First-principles data

4H-SiC(10$\bar{1}$0) slab (space group P6$_3$mc), hydrogen-terminated film, 5.3 Å thick by DFT-HSE06 => calculated band gap 4.22 eV [expt.: bulk SiC (4H, P63mc): band gap = 3.2 eV (300 K)]
PbI$_2$(001) slab (space group P4$_2$/mnm), 4.7 Å thick layer by DFT (LDA) => electron affinity 3.84 eV